First-principles data

| Compound | Space group | Functional | Density [g/cm³] | Mean distance to the nearest neighbour [Å] | Lattice constant a [Å] | Lattice constant c [Å] | Mean distance from the Ti site to its 6 nearest neighbours [Å] |
|---|---|---|---|---|---|---|---|
| SnTiSr2O6 | No. 87 | PBEsol | 5.805 | 2.092 | 5.585 | 8.030 | 1.955 |